Simulation summary

When monoclinic In2NbVO8 (space group P2) is calculated with DFT-PBEsol (remark: doubtful: the cell and its end members may not have kept one structure), the energy of mixing from InNbO4 and InVO4 in the P2/c structure is 7.028 meV/atom.